Calculated properties

We ran LDA on a V_Hf^{0} center (site 1 of 2) in TiHf2NbO8 in Pmmm, #47 (36-atom supercell) and found that its density of states N(E) averaged over approximately EF ± 0.4 eV is 0.164 states/eV per atom.
When MoSeTe in R3m, #160 is calculated with HSE, the calculated VBM–CBM gap is 1.15 eV.
We ran r²SCAN on ordered Hf0.5Zr0.5H2(010) in C2/m, #12 (3.5 Å slab) (remark: doubtful: it includes the strain energy of another functional's geometry) and found that its surface formation energy is 1.70 J/m^2.
When a C_Ge center in ordered Si0.5Ge0.25Sn0.25 in R3m, #160 (site fraction 1/7) is calculated with GGA-PBEsol, the density of states N(E) averaged over approximately EF ± 0.4 eV is 0.070 states/eV per atom.
We ran optB88-vdW on a neutral Mg vacancy in MgZnO2 in I41/amd (32-atom cell, from the pure elements) (remark: doubtful: it includes the strain energy of another functional's geometry) and found that its formation enthalpy is 7.82 eV.
When W2MoSi6 in Fmmm, #69 is calculated with GGA-PBE, the cell volume per atom is 13.6 Å³ per atom.
We ran r²SCAN on Sc3Al(0001) in P63/mmc, #194 (5.0 Å slab) and found that its average nearest-neighbor distance is 2.969 Å, its slab thickness d between the centres of the outermost atoms is 2.613 Å and its minimum atomic pair distance r_min is 2.969 Å.
Experiment gives NiSi (Pnma) a work function of 4.84 eV. When the (010) facet of nickel monosilicide (NiSi) in Pmmn, #59 (6.6 Å slab) is calculated with r²SCAN, the work function φ is 4.88 eV.
When HfZr2Ni3Al3(010) in Amm2, #38 (5.9 Å slab) is calculated with GGA-PBE, the average nearest-neighbor distance is 2.544 Å, the slab thickness d between the centres of the outermost atoms is 4.518 Å and the minimum atomic pair distance r_min is 2.441 Å.
When RuO2 in P42/mnm is calculated with WC, the density of states N(E) averaged over approximately EF ± 0.2 eV is 0.581 states/eV per atom.
We ran GGA-PBEsol on L10 NiZn(110) in P4/mmm, #123 (11.5 Å slab) and found that its work function φ is 4.61 eV.
We ran PW91 on a sheet of InTe in P63/mmc (3 layers) and found that its electron affinity χ is 4.26 eV.